Relaxed structures from a DFT study of Ir on Al's site in GaAl7N8 (Cm)

They can include metastable forms and reference structures, such as a clean host or a free molecule. Learned potentials proposed many of the starting structures, and made any amorphous part.

A periodic cell (Al55Ga8IrN64, atomic moments summing to 1.6 μB), relaxed in r2SCAN:
128
Lattice="-10.0192 -6.2314 0.0014 10.0192 -6.2314 -0.0014 -0.0004 -6.2314 10.7936" pbc="T T T"
N -1.895 -9.347 0.002
N -1.984 -6.223 0.002
N 3.103 -6.206 0.004
Al 5.006 -6.221 0.004
N 8.07 -6.228 -0.002
N -1.925 -3.121 0.006
Al -0.011 -3.118 0.002
N 3.046 -3.144 0
Ga 4.996 -3.12 0.003
Al -2.501 -10.9 0.907
N 0.586 -10.857 0.922
Ir 2.637 -10.874 0.93
Al -7.524 -7.825 0.913
N -4.382 -7.771 0.933
Al -2.497 -7.798 0.912
N 0.599 -7.805 0.925
Al 7.521 -7.785 0.91
Al 2.488 -7.741 0.914
N 5.632 -7.742 0.929
N -4.49 -4.703 0.927
Al -2.544 -4.668 0.908
Al 2.495 -4.677 0.909
N 5.628 -4.704 0.927
N 0.599 -4.638 0.927
N 0.602 -1.596 0.926
N -1.889 -10.902 2.7
Al 0.013 -10.901 2.721
N -6.91 -7.799 2.707
Al -5.007 -7.794 2.705
N -1.895 -7.796 2.704
Al -0.002 -7.792 2.705
N 3.108 -7.782 2.704
Al 5.01 -7.785 2.703
N 8.121 -7.793 2.702
Al 10.016 -7.791 2.703
N -1.921 -4.67 2.696
Al -0.014 -4.672 2.7
N 3.105 -4.681 2.702
Al 5.007 -4.677 2.702
Al 5.028 -10.912 2.757
N 3.158 -10.926 2.936
Al -2.488 -12.462 3.598
N 0.586 -12.469 3.604
Al 2.484 -12.502 3.632
Al -7.504 -9.357 3.6
N -4.417 -9.353 3.6
Al -2.513 -9.349 3.594
N 0.621 -9.341 3.57
Al 2.51 -9.327 3.629
N 5.609 -9.335 3.606
Al 7.505 -9.341 3.597
N -4.371 -6.249 3.571
Al -2.485 -6.24 3.602
N 0.583 -6.228 3.598
Al 2.49 -6.229 3.595
N 5.635 -6.23 3.561
N 0.616 -3.119 3.561
N -1.907 -12.463 5.401
Al -0.003 -12.463 5.402
N 3.049 -12.481 5.422
Ga 4.998 -12.47 5.401
N -6.918 -9.352 5.399
Al -5.009 -9.35 5.398
N -1.961 -9.348 5.397
Ga -0.009 -9.346 5.404
N 3.103 -9.334 5.422
Al 5.005 -9.342 5.405
N 8.059 -9.348 5.396
Ga 10.01 -9.349 5.397
N -1.905 -6.231 5.401
Al -0.001 -6.23 5.401
N 3.046 -6.232 5.392
Ga 5.003 -6.232 5.395
Al -2.506 -14.018 6.304
N 0.606 -13.99 6.319
Al 2.499 -14.03 6.302
Al -7.515 -10.906 6.299
N -4.398 -10.874 6.319
Al -2.506 -10.908 6.304
N 0.613 -10.938 6.318
Al 2.509 -10.903 6.304
N 5.616 -10.874 6.319
Al 7.509 -10.909 6.302
N -4.394 -7.826 6.318
Al -2.504 -7.786 6.305
N 0.606 -7.754 6.321
Al 2.5 -7.791 6.304
N 5.624 -7.818 6.319
N 0.611 -4.706 6.32
N -1.903 -14.016 8.099
Al -0.007 -14.015 8.094
N 3.108 -14.012 8.074
N -6.91 -10.905 8.09
Al -5.01 -10.905 8.096
N -1.894 -10.909 8.096
Al 0.005 -10.905 8.095
N 3.105 -10.902 8.1
Al 5.004 -10.903 8.1
N 8.112 -10.909 8.096
Al 10.01 -10.907 8.095
Al -5.014 -7.788 8.091
N -1.901 -7.785 8.099
Al -0.004 -7.787 8.098
N 3.106 -7.805 8.078
Al 5.003 -7.793 8.093
Al 2.478 -15.567 8.935
N -4.376 -9.347 8.942
Al -2.493 -15.578 8.994
N 0.582 -15.576 8.98
Al -7.508 -12.477 8.965
N -4.408 -12.463 8.98
Al -2.515 -12.461 8.983
N 0.615 -12.463 8.96
Al 2.518 -12.464 8.996
N 5.598 -12.465 8.997
Al 7.503 -12.462 8.99
Al -2.487 -9.348 8.987
N 0.583 -9.345 8.998
Al 2.493 -9.347 8.992
N 5.63 -9.346 8.96
N 0.619 -6.23 8.95
N 3.078 -15.392 10.672
N -6.865 -12.649 10.697
Al 0.011 -15.554 10.779
Ga 5.013 -15.53 10.764
Al -4.996 -12.507 10.772
Ga -0.024 -12.451 10.792
Ga 0.009 -6.238 10.785

A periodic cell (Al55Ga8IrN64, charge +2), relaxed in r2SCAN:
128
Lattice="-10.0192 -6.2314 0.0014 10.0192 -6.2314 -0.0014 -0.0004 -6.2314 10.7936" pbc="T T T"
N -1.889 -9.356 0.005
N 3.103 -6.229 -0.001
N 8.072 -6.221 -0.001
N -1.928 -3.114 0.003
Al -2.511 -10.9 0.909
N 0.658 -10.869 0.921
Ir 2.671 -10.915 0.916
Al -7.548 -7.859 0.938
N -4.393 -7.771 0.929
Al -2.496 -7.802 0.912
N 0.601 -7.812 0.924
Al 7.523 -7.781 0.911
Al 2.471 -7.716 0.937
N 5.626 -7.74 0.929
N -4.464 -4.7 0.922
Al -2.506 -4.668 0.908
Al 2.496 -4.677 0.904
N 5.621 -4.704 0.924
N 0.601 -4.641 0.924
N 0.599 -1.595 0.924
N -1.884 -10.9 2.693
Al -0.001 -10.903 2.744
N -6.914 -7.788 2.702
Al -5.006 -7.794 2.707
N -1.904 -7.797 2.702
Al -0.014 -7.783 2.708
N 3.106 -7.783 2.702
Al 5.013 -7.778 2.708
N 8.115 -7.788 2.701
Al 10.005 -7.798 2.706
Al -4.922 -4.673 2.745
N -1.924 -4.669 2.7
Al -0.013 -4.671 2.703
N 3.103 -4.677 2.693
Al 5.005 -4.674 2.702
N 3.143 -10.91 2.789
Al -2.491 -12.46 3.6
N 0.588 -12.469 3.6
Al 2.463 -12.529 3.644
Al -7.506 -9.361 3.607
N -4.42 -9.349 3.596
Al -2.517 -9.348 3.596
N 0.62 -9.34 3.564
Al 2.488 -9.282 3.649
N 5.608 -9.334 3.603
Al 7.516 -9.337 3.604
N -4.379 -6.243 3.568
Al -2.479 -6.239 3.607
N 0.586 -6.228 3.595
Al 2.49 -6.217 3.602
N 5.634 -6.226 3.558
N 0.619 -3.117 3.558
N -1.904 -12.461 5.398
Al -0.005 -12.462 5.41
N 3.059 -12.459 5.404
Ga 5.014 -12.464 5.407
N -6.914 -9.342 5.401
Al -5.005 -9.347 5.398
N -1.961 -9.348 5.394
Ga -0.015 -9.347 5.411
N 3.113 -9.35 5.407
Al 5.022 -9.343 5.407
N 8.063 -9.347 5.399
Ga 10.014 -9.346 5.397
N -1.901 -6.231 5.403
Al 0.003 -6.23 5.4
N 3.052 -6.236 5.396
Ga 5.008 -6.23 5.394
Al -2.502 -14.016 6.302
N 0.617 -13.987 6.319
Al 2.506 -14.024 6.304
Al -7.513 -10.902 6.288
N -4.398 -10.872 6.318
Al -2.506 -10.908 6.301
N 0.612 -10.936 6.321
Al 2.502 -10.901 6.312
N 5.622 -10.871 6.32
Al 7.516 -10.908 6.302
N -4.395 -7.822 6.319
Al -2.502 -7.786 6.301
N 0.616 -7.756 6.32
Al 2.506 -7.792 6.304
N 5.625 -7.818 6.318
N 0.616 -4.705 6.32
N -1.9 -14.021 8.097
Al -0.007 -14.011 8.089
N 3.114 -14.018 8.102
N -6.911 -10.902 8.097
Al -5.005 -10.904 8.087
N -1.899 -10.909 8.094
Al -0.001 -10.905 8.097
N 3.109 -10.901 8.1
Al 5.011 -10.903 8.098
N 8.117 -10.909 8.097
Al 10.006 -10.906 8.085
Al -5.002 -7.784 8.091
N -1.9 -7.781 8.097
Al -0.007 -7.794 8.09
N 3.115 -7.801 8.1
Al 5.018 -7.796 8.09
Al 2.464 -15.573 8.912
Al -7.53 -12.472 8.915
N -4.38 -9.347 8.941
Al -2.491 -15.581 8.99
N 0.587 -15.578 8.986
N -4.413 -12.462 8.98
Al -2.506 -12.464 8.975
N 0.614 -12.463 8.961
Al 2.509 -12.456 8.991
N 5.598 -12.463 8.997
Al 7.501 -12.46 8.984
Al 2.484 -9.354 8.986
Al -2.48 -9.346 8.98
N 0.581 -9.345 8.998
N 5.633 -9.346 8.959
N 0.618 -6.23 8.952
Al 0.001 -15.543 10.771
N 3.076 -15.516 10.755
N -6.883 -12.533 10.758
Al -4.919 -12.495 10.773
N -1.988 -12.462 10.792
Ga -0.026 -12.451 10.787
Al 5.01 -12.452 10.791
Al -0.016 -9.357 10.791
N 3.048 -9.352 10.787
Ga 5.004 -9.356 10.787
Ga -4.935 -9.302 10.766
Ga -0.012 -6.263 10.771

A periodic cell (Al55Ga8IrN64, charge -2, atomic moments summing to 1.6 μB), relaxed in r2SCAN with forces of up to 0.11 eV/Å left:
128
Lattice="-10.0192 -6.2314 0.0014 10.0192 -6.2314 -0.0014 -0.0004 -6.2314 10.7936" pbc="T T T"
Ga 4.971 -9.363 0.005
Ga -5.013 -9.337 0.014
Al -5.031 -6.215 0.007
Ga 0.015 -6.235 0.002
N 3.111 -6.229 0.018
Al 5.02 -6.235 0.011
Al 0.027 -3.11 0.004
N 3.052 -3.113 0.017
N 0.383 -10.873 0.832
Al -2.443 -10.9 0.904
Al -2.499 -7.783 0.903
N 0.616 -7.821 0.919
Al 2.516 -7.841 0.915
N 5.633 -7.763 0.927
Al 7.518 -7.798 0.9
Al -7.504 -7.718 0.919
N -4.382 -7.746 0.931
N -4.344 -4.703 0.924
Al -2.472 -4.667 0.901
Al 2.527 -4.675 0.911
N 5.654 -4.703 0.919
N 0.628 -4.641 0.924
N 0.617 -1.592 0.923
Ir 2.542 -10.914 1.37
Al -4.985 -10.906 2.693
N -1.873 -10.901 2.715
Al 0.101 -10.909 2.651
Al -10.006 -7.783 2.698
N -6.882 -7.812 2.724
Al -4.99 -7.786 2.706
N -1.879 -7.797 2.697
Al 0.015 -7.803 2.695
N 3.135 -7.763 2.721
Al 5.03 -7.787 2.703
N 8.138 -7.79 2.694
Al -4.924 -4.673 2.729
N -1.874 -4.669 2.705
Al 0.021 -4.672 2.7
N 3.129 -4.679 2.708
N 3.327 -10.911 3.206
Al -2.462 -12.453 3.594
N 0.57 -12.485 3.633
Al 2.479 -12.493 3.608
Al -7.485 -9.353 3.596
N -4.4 -9.353 3.6
Al -2.491 -9.357 3.59
N 0.611 -9.332 3.593
Al 2.51 -9.316 3.623
N 5.659 -9.317 3.61
Al 7.535 -9.335 3.593
N -4.327 -6.258 3.573
Al -2.457 -6.242 3.599
N 0.599 -6.233 3.595
Al 2.508 -6.227 3.59
N 5.655 -6.225 3.56
N 0.634 -3.117 3.558
N -1.908 -12.462 5.411
Al -0.002 -12.463 5.411
N 3.039 -12.501 5.443
Ga 4.983 -12.465 5.38
N -6.908 -9.355 5.399
Al -4.998 -9.344 5.396
N -1.965 -9.346 5.405
Ga -0.011 -9.348 5.406
N 3.098 -9.307 5.45
Al 4.998 -9.343 5.389
N 8.071 -9.347 5.399
N -1.891 -6.231 5.405
Al 0.011 -6.231 5.397
N 3.055 -6.225 5.392
Ga 5.012 -6.233 5.39
Ga 0.002 -3.115 5.392
Al -2.509 -14.017 6.304
N 0.606 -13.994 6.323
Al 2.5 -14.04 6.314
Al -7.512 -10.903 6.296
N -4.394 -10.872 6.319
Al -2.503 -10.907 6.311
N 0.617 -10.937 6.326
Al 2.518 -10.902 6.299
N 5.613 -10.873 6.312
Al 7.506 -10.908 6.296
N -4.398 -7.82 6.323
Al -2.51 -7.784 6.304
N 0.606 -7.752 6.323
Al 2.5 -7.777 6.315
N 5.622 -7.82 6.324
N 0.613 -4.705 6.315
Al -5.019 -14.012 8.105
N -1.903 -14.011 8.093
Al -0.003 -14.016 8.095
N 3.109 -14.03 8.083
N -6.907 -10.902 8.07
Al -5.008 -10.902 8.102
N -1.883 -10.907 8.099
Al 0.017 -10.906 8.103
N 3.104 -10.9 8.109
Al 4.999 -10.902 8.096
N 8.105 -10.908 8.09
Al 10.009 -10.906 8.093
Al -5.017 -7.8 8.103
N -1.902 -7.789 8.093
Al -0.002 -7.788 8.095
N 3.107 -7.788 8.083
N 0.614 -6.235 8.925
Al -2.505 -15.571 8.988
N 0.581 -15.573 8.961
Al 2.488 -15.59 8.976
Al -7.507 -12.453 8.987
N -4.399 -12.455 8.988
Al -2.509 -12.457 8.993
N 0.635 -12.466 8.956
Al 2.538 -12.478 9.006
N 5.59 -12.463 8.988
Al 7.493 -12.468 8.985
N -4.368 -9.351 8.951
Al -2.485 -9.349 8.997
N 0.602 -9.344 8.993
Al 2.512 -9.331 9.005
N 5.621 -9.344 8.954
N 3.081 -15.482 10.682
N -6.868 -12.573 10.678
Al -0.005 -15.564 10.762
N -1.927 -15.549 10.772
N -1.936 -12.458 10.788
N 8.036 -12.486 10.77
N -1.878 -9.348 10.792
Ga -0.006 -6.245 10.765

A periodic cell (Al55Ga8IrN64, charge -4), relaxed in r2SCAN:
128
Lattice="-10.0192 -6.2314 0.0014 10.0192 -6.2314 -0.0014 -0.0004 -6.2314 10.7936" pbc="T T T"
Ga 4.981 -9.364 0.017
Ga -4.983 -9.34 0.037
Ga -9.831 -6.214 0.036
Al -4.948 -6.235 0.003
Ga 0.036 -6.225 0.005
N 3.156 -6.201 0.01
Al 5.086 -6.218 0.022
Al 0.034 -3.144 0.001
N 3.073 -3.105 0.023
Al -2.173 -10.894 0.906
N -0.089 -10.756 0.888
Al -2.482 -7.771 0.912
N 0.644 -7.788 0.921
Al 2.547 -7.817 0.899
N 5.672 -7.767 0.935
Al 7.561 -7.796 0.896
N -4.317 -4.705 0.919
Al -2.458 -4.664 0.903
N 0.653 -4.659 0.931
Al 2.559 -4.659 0.907
N 5.743 -4.696 0.92
N 0.591 -1.692 0.948
N -4.338 -7.748 0.956
Al -7.532 -7.64 0.955
Ir 2.044 -11.171 1.141
Al -4.923 -10.91 2.68
Al 0.112 -10.924 2.702
Al -10.001 -7.802 2.712
N -6.857 -7.829 2.732
Al -4.984 -7.783 2.71
N -1.851 -7.801 2.706
Al 0.042 -7.819 2.7
N 3.146 -7.783 2.702
Al 5.044 -7.806 2.697
N 8.142 -7.805 2.709
Al -4.905 -4.685 2.706
N -1.849 -4.676 2.708
Al 0.048 -4.681 2.704
N 3.164 -4.689 2.706
N -1.901 -10.911 2.807
N 3.357 -10.907 2.94
Al 2.431 -12.419 3.404
Al 2.517 -9.408 3.496
Al -2.459 -12.469 3.615
Al -7.455 -9.356 3.595
Al -2.485 -9.359 3.608
N -4.389 -9.346 3.615
N 0.619 -9.326 3.623
N 5.684 -9.333 3.61
Al 7.552 -9.345 3.599
N -4.292 -6.259 3.574
Al -2.43 -6.248 3.604
N 0.625 -6.238 3.603
Al 2.539 -6.245 3.583
N 5.654 -6.248 3.573
N 0.657 -3.139 3.578
N 0.523 -12.53 3.69
N -1.915 -12.475 5.441
Al -0.005 -12.48 5.437
N 3.03 -12.478 5.361
Ga 4.966 -12.46 5.354
Ga -9.995 -9.353 5.406
N -6.896 -9.361 5.406
Al 4.997 -9.356 5.371
N 8.089 -9.355 5.407
Al -4.991 -9.345 5.4
N -1.959 -9.34 5.426
Ga 0 -9.346 5.414
N 3.103 -9.334 5.388
N -1.868 -6.232 5.412
Al 0.037 -6.239 5.407
N 3.062 -6.231 5.394
Ga 5.018 -6.239 5.396
Al -2.507 -14.028 6.31
N 0.626 -14.003 6.336
Al 2.522 -14.014 6.281
Al -7.493 -10.907 6.314
N -4.385 -10.874 6.324
Al -2.494 -10.908 6.316
N 0.62 -10.942 6.332
Al 2.522 -10.909 6.263
N 5.627 -10.878 6.306
Al 7.519 -10.914 6.303
N -4.392 -7.811 6.318
Al -2.502 -7.781 6.311
N 0.624 -7.76 6.329
Al 2.517 -7.806 6.295
N 5.625 -7.837 6.321
N 0.63 -4.71 6.329
Al -5.022 -14.006 8.109
N -1.876 -14.013 8.082
Al 0.024 -14.022 8.095
N 3.121 -14.022 8.063
Al -10.013 -10.913 8.118
N -6.883 -10.898 8.084
Al -4.991 -10.904 8.113
N -1.858 -10.905 8.099
Al 0.042 -10.905 8.105
N 3.116 -10.899 8.085
Al 5.011 -10.904 8.09
N 8.118 -10.904 8.094
Al -5.007 -7.799 8.104
N -1.884 -7.794 8.089
Al 0.019 -7.791 8.103
N 3.112 -7.788 8.065
N -4.347 -9.351 8.949
N 5.617 -9.341 8.942
N 0.631 -6.246 8.908
Al -2.514 -15.56 8.98
N 0.601 -15.567 8.966
Al 2.513 -15.593 9.016
N -4.344 -12.457 8.968
Al -2.471 -12.461 8.987
N 0.653 -12.467 8.957
Al 2.566 -12.473 9.003
N 5.613 -12.463 8.979
Al 7.528 -12.473 9.008
Al -7.49 -12.435 9.037
N 0.621 -9.352 8.994
Al -2.469 -9.348 8.999
Al 2.54 -9.324 9.014
N -6.715 -12.669 10.644
N -1.95 -15.462 10.725
Al -0.02 -15.491 10.747
N 3.129 -15.428 10.696
N 8.087 -12.532 10.755
N -1.914 -12.445 10.789
N -1.867 -9.368 10.786

A periodic cell (Al55Ga8IrN64, charge -3, atomic moments summing to 0.8 μB), relaxed in r2SCAN:
128
Lattice="-10.0192 -6.2314 0.0014 10.0192 -6.2314 -0.0014 -0.0004 -6.2314 10.7936" pbc="T T T"
Ga 4.973 -9.352 0.015
Ga -4.991 -9.333 0.035
Ga -9.927 -6.258 0.033
Al -4.953 -6.222 0.014
N -1.929 -6.21 0
Ga 0.021 -6.22 0.006
N 3.144 -6.182 0.012
Al 5.066 -6.213 0.023
Al 0.016 -3.147 0.003
N 3.063 -3.09 0.026
Al -2.257 -10.884 0.911
N -0.033 -10.762 0.91
Al -2.491 -7.768 0.915
N 0.635 -7.787 0.922
Al 2.541 -7.788 0.894
N 5.659 -7.755 0.939
Al 7.541 -7.796 0.905
Al -7.541 -7.665 0.949
N -4.337 -4.692 0.927
Al -2.475 -4.659 0.909
N 0.64 -4.654 0.935
N 5.724 -4.69 0.926
Al 2.542 -4.648 0.912
Ir 2.013 -11.171 1.031
N -4.352 -7.744 0.957
N 0.579 -1.688 0.95
Al -4.948 -10.903 2.689
Al 0.032 -10.941 2.73
N -6.88 -7.813 2.73
Al -4.999 -7.777 2.712
N -1.861 -7.8 2.711
Al 0.036 -7.816 2.7
N 3.131 -7.777 2.705
Al 5.031 -7.796 2.7
N 8.127 -7.801 2.715
Al -4.952 -4.678 2.702
N -1.864 -4.672 2.711
Al 0.033 -4.681 2.709
N 3.149 -4.679 2.709
Al 0.004 -1.576 2.717
N -1.924 -10.905 2.801
N 3.277 -10.9 2.868
Al 2.444 -12.425 3.456
Al -2.484 -12.469 3.62
N 0.638 -9.352 3.592
Al 2.543 -9.377 3.554
Al -7.471 -9.349 3.601
N -4.407 -9.338 3.617
Al -2.507 -9.347 3.613
N 5.653 -9.334 3.612
Al 7.531 -9.347 3.602
N -4.321 -6.244 3.571
Al -2.45 -6.242 3.604
N 0.615 -6.241 3.606
Al 2.527 -6.234 3.591
N 5.638 -6.24 3.577
N 0.644 -3.136 3.582
N 0.532 -12.515 3.672
Ga -5.01 -12.461 5.405
N -1.918 -12.468 5.435
Al -0.009 -12.475 5.433
N 3.029 -12.468 5.361
Ga 4.973 -12.458 5.367
Ga -10.01 -9.354 5.411
N -6.908 -9.354 5.409
N 8.073 -9.351 5.409
Al -5.003 -9.34 5.406
N -1.955 -9.337 5.42
Ga 0.004 -9.348 5.402
N 3.108 -9.331 5.404
Al 5.006 -9.349 5.388
N -1.88 -6.229 5.411
Al 0.026 -6.236 5.407
N 3.055 -6.226 5.401
Al -2.51 -14.021 6.314
N 0.616 -13.997 6.332
Al 2.511 -14.008 6.283
Al -7.504 -10.9 6.32
N -4.391 -10.867 6.328
Al -2.499 -10.903 6.317
N 0.616 -10.94 6.329
Al 2.517 -10.906 6.279
N 5.622 -10.875 6.316
Al 7.515 -10.912 6.309
N -4.395 -7.809 6.322
Al -2.504 -7.779 6.313
N 0.62 -7.761 6.325
Al 2.514 -7.793 6.309
N 5.62 -7.826 6.327
N 0.619 -4.71 6.334
Al 0.002 -17.142 8.121
Al -5.021 -14.003 8.113
N -1.887 -14.008 8.089
Al 0.013 -14.015 8.096
N 3.112 -14.009 8.061
Al 5.004 -14.025 8.106
N -6.894 -10.891 8.093
Al -4.999 -10.896 8.116
N -1.869 -10.902 8.101
Al 0.03 -10.902 8.104
N 3.109 -10.892 8.091
Al 5.004 -10.9 8.098
N 8.113 -10.901 8.101
N -1.889 -7.788 8.095
Al 0.013 -7.791 8.102
N 3.109 -7.777 8.087
N 5.612 -9.338 8.95
N 0.626 -6.246 8.93
Al -2.518 -15.557 8.985
N 0.59 -15.562 8.969
Al 2.505 -15.574 9.013
N -4.365 -12.453 8.981
Al -2.485 -12.456 8.991
N 0.643 -12.461 8.96
Al 2.554 -12.465 9.005
N 5.605 -12.459 8.988
Al 7.514 -12.468 9.004
Al -7.49 -12.429 9.046
N 0.611 -9.35 8.998
N -4.356 -9.344 8.951
Al -2.479 -9.345 9
Al 2.527 -9.323 9.017
N -1.955 -15.475 10.739
Al -0.029 -15.488 10.749
N 3.122 -15.402 10.693
N -6.745 -12.608 10.704
N 8.073 -12.514 10.766
N -1.883 -9.36 10.79

A periodic cell (Al55Ga8IrN64, charge -1, atomic moments summing to 2.4 μB), relaxed in r2SCAN:
128
Lattice="-10.0192 -6.2314 0.0014 10.0192 -6.2314 -0.0014 -0.0004 -6.2314 10.7936" pbc="T T T"
Ga -5.013 -9.344 0.012
Ga 0.003 -6.23 0
N 3.11 -6.215 0.008
Al 5.02 -6.229 0.01
N -1.895 -3.119 0.003
Al 0.011 -3.119 0.003
N 3.051 -3.136 0.004
Al -2.463 -10.9 0.907
N 0.281 -10.87 0.91
Al -7.509 -7.787 0.908
N -4.381 -7.758 0.938
Al -2.504 -7.786 0.91
N 0.61 -7.819 0.919
Al 2.511 -7.783 0.908
N 5.632 -7.754 0.936
Al 7.511 -7.797 0.908
N -4.38 -4.706 0.927
Al -2.494 -4.669 0.908
Al 2.514 -4.679 0.908
N 5.64 -4.702 0.927
N 0.618 -4.643 0.927
N 0.609 -1.597 0.921
Ir 2.382 -10.943 0.955
Al -4.999 -10.907 2.701
N -1.939 -10.901 2.736
Al -0.031 -10.907 2.717
Al -10.011 -7.785 2.701
N -6.904 -7.792 2.709
Al -5.007 -7.783 2.705
N -1.887 -7.797 2.703
Al 0.01 -7.801 2.698
N 3.111 -7.782 2.709
Al 5.011 -7.792 2.704
N 8.129 -7.79 2.702
Al -4.973 -4.675 2.72
N -1.888 -4.669 2.705
Al 0.009 -4.672 2.703
N 3.114 -4.679 2.704
N 3.214 -10.908 2.925
Al -2.5 -12.467 3.605
N 0.584 -12.464 3.605
Al 2.494 -12.464 3.599
N 0.622 -9.352 3.565
Al -7.489 -9.348 3.599
N -4.424 -9.344 3.604
Al -2.524 -9.344 3.602
Al 2.523 -9.346 3.61
N 5.632 -9.332 3.605
Al 7.519 -9.341 3.596
N -4.354 -6.245 3.569
Al -2.472 -6.237 3.6
N 0.595 -6.233 3.598
Al 2.503 -6.232 3.595
N 5.626 -6.235 3.567
N 0.63 -3.116 3.561
N -1.904 -12.465 5.406
Al 0.004 -12.465 5.399
N 3.05 -12.48 5.413
N -6.916 -9.351 5.402
Al -5.009 -9.347 5.402
N -1.958 -9.345 5.402
Ga -0.003 -9.347 5.395
N 3.107 -9.332 5.419
Al 5.011 -9.344 5.395
N 8.069 -9.349 5.398
Ga -5.02 -6.235 5.39
N -1.895 -6.23 5.403
Al 0.009 -6.231 5.401
N 3.048 -6.23 5.397
Ga 5.002 -6.232 5.4
Ga 0.001 -3.117 5.398
Al -2.501 -14.019 6.305
N 0.613 -13.991 6.318
Al 2.507 -14.027 6.305
Al -7.509 -10.903 6.308
N -4.392 -10.872 6.32
Al -2.5 -10.908 6.307
N 0.615 -10.938 6.316
Al 2.513 -10.903 6.297
N 5.619 -10.873 6.317
Al 7.513 -10.909 6.302
N -4.393 -7.823 6.32
Al -2.503 -7.784 6.306
N 0.613 -7.756 6.318
Al 2.507 -7.793 6.305
N 5.628 -7.82 6.32
N 0.615 -4.706 6.324
Al -5.015 -14.016 8.099
N -1.894 -14.016 8.094
Al 0.005 -14.021 8.094
N 3.109 -14.024 8.081
N -6.902 -10.904 8.092
Al -5.002 -10.903 8.103
N -1.878 -10.909 8.096
Al 0.019 -10.907 8.096
N 3.106 -10.903 8.097
Al 5.002 -10.904 8.096
N 8.108 -10.908 8.098
Al 10.012 -10.907 8.103
Al -5.015 -7.799 8.098
N -1.895 -7.787 8.095
Al 0.004 -7.787 8.095
N 3.108 -7.799 8.079
N -4.363 -9.349 8.947
N 0.618 -6.234 8.949
Al -2.509 -15.571 8.989
N 0.584 -15.577 8.986
Al 2.493 -15.581 8.983
Al -7.5 -12.468 8.987
N -4.391 -12.461 8.982
Al -2.501 -12.461 8.986
N 0.629 -12.466 8.957
Al 2.531 -12.47 8.998
N 5.586 -12.466 8.989
Al 7.487 -12.469 8.984
Al -2.478 -9.349 8.992
N 0.594 -9.345 8.995
Al 2.505 -9.343 8.994
N 5.617 -9.345 8.954
N 3.118 -15.433 10.704
N -6.827 -12.635 10.692
Al -0.037 -15.556 10.776
N -1.944 -15.549 10.777
Al -4.986 -12.47 10.79
N -1.951 -12.458 10.791
N 8.018 -12.487 10.774
Ga -5.007 -9.345 10.792
Ga -0.04 -6.257 10.775

A periodic cell (Al55Ga8IrN64, charge +1, atomic moments summing to 0.8 μB), relaxed in r2SCAN:
128
Lattice="-10.0192 -6.2314 0.0014 10.0192 -6.2314 -0.0014 -0.0004 -6.2314 10.7936" pbc="T T T"
N -1.888 -9.355 0.008
N -1.989 -6.225 0.004
N 3.103 -6.228 0.003
Al 5.009 -6.222 0
N 8.074 -6.224 0.002
N -1.929 -3.12 0.007
Al -0.013 -3.118 0.001
Al -2.508 -10.902 0.909
N 0.643 -10.868 0.942
Al -7.534 -7.821 0.915
N -4.395 -7.764 0.925
Al -2.5 -7.801 0.913
N 0.606 -7.817 0.924
Al 7.521 -7.784 0.912
Al 2.486 -7.75 0.912
N 5.625 -7.746 0.926
N -4.493 -4.702 0.939
Al -2.531 -4.668 0.914
Al 2.495 -4.676 0.906
N 5.622 -4.704 0.924
N 0.599 -4.64 0.923
N 0.604 -1.589 0.925
Ir 2.691 -10.908 0.992
N -1.889 -10.901 2.697
Al 0.004 -10.903 2.74
N -6.914 -7.776 2.7
Al -5.007 -7.791 2.705
N -1.901 -7.795 2.702
Al -0.009 -7.79 2.706
N 3.105 -7.797 2.698
Al 5.012 -7.783 2.706
N 8.117 -7.79 2.702
Al 10.009 -7.79 2.705
N -1.925 -4.668 2.7
Al -0.013 -4.67 2.701
N 3.104 -4.678 2.697
Al 5.004 -4.674 2.7
Al 5.058 -10.905 2.775
N 3.146 -10.912 2.928
Al -2.492 -12.462 3.6
N 0.583 -12.468 3.613
Al -7.508 -9.352 3.594
N -4.421 -9.349 3.594
Al -2.516 -9.347 3.595
N 0.617 -9.34 3.577
N 5.607 -9.331 3.613
Al 7.508 -9.337 3.602
N -4.379 -6.246 3.576
Al -2.485 -6.24 3.606
N 0.58 -6.23 3.595
Al 2.486 -6.227 3.588
N 5.631 -6.228 3.557
N 0.614 -3.115 3.559
Al 2.466 -12.514 3.665
Al 2.492 -9.298 3.67
N -1.912 -12.463 5.402
Al -0.011 -12.464 5.414
N 3.052 -12.475 5.431
Ga 5.004 -12.469 5.413
N -6.919 -9.346 5.391
Al -5.009 -9.347 5.394
N -1.966 -9.346 5.397
Ga -0.019 -9.345 5.416
N 3.106 -9.334 5.434
Al 5.012 -9.34 5.415
N 8.058 -9.346 5.398
Ga 10.008 -9.346 5.396
N -1.907 -6.231 5.403
Al -0.004 -6.23 5.399
N 3.046 -6.233 5.384
Ga 5.003 -6.23 5.392
Al -2.508 -14.018 6.308
N 0.607 -13.99 6.324
Al 2.499 -14.033 6.309
Al -7.519 -10.902 6.282
N -4.401 -10.872 6.314
Al -2.509 -10.907 6.303
N 0.612 -10.937 6.322
Al 2.506 -10.902 6.317
N 5.616 -10.872 6.323
Al 7.51 -10.908 6.302
N -4.399 -7.827 6.322
Al -2.508 -7.785 6.306
N 0.608 -7.752 6.325
Al 2.499 -7.783 6.31
N 5.621 -7.814 6.322
N 0.609 -4.705 6.317
N -1.904 -14.017 8.102
Al -0.011 -14.016 8.097
N 3.109 -14.021 8.092
N -6.909 -10.902 8.074
Al -5.008 -10.903 8.085
N -1.898 -10.908 8.095
Al -0.001 -10.906 8.098
N 3.105 -10.901 8.109
Al 5.007 -10.903 8.103
N 8.111 -10.909 8.095
Al 10.003 -10.906 8.087
Al -5.009 -7.787 8.094
N -1.904 -7.784 8.101
Al -0.01 -7.788 8.098
N 3.108 -7.796 8.093
Al 5.01 -7.794 8.094
Al 2.47 -15.581 8.917
Al -7.524 -12.461 8.928
N -4.378 -9.349 8.942
Al -2.49 -15.581 8.995
N 0.584 -15.582 8.984
N -4.41 -12.459 8.979
Al -2.511 -12.46 8.981
N 0.613 -12.464 8.963
Al 2.512 -12.464 8.994
N 5.6 -12.465 8.999
Al 7.505 -12.46 8.989
Al -2.484 -9.348 8.985
N 0.581 -9.344 8.998
Al 2.488 -9.346 8.991
N 5.633 -9.345 8.962
N 0.615 -6.226 8.951
N 3.074 -15.504 10.691
N -6.884 -12.542 10.7
Al 0.014 -15.562 10.78
Ga 5.043 -15.535 10.759
Al -4.962 -12.493 10.764
Ga -0.026 -12.455 10.793
N 3.048 -9.351 10.792
Ga 5.001 -9.354 10.791
Ga 0.004 -6.24 10.781
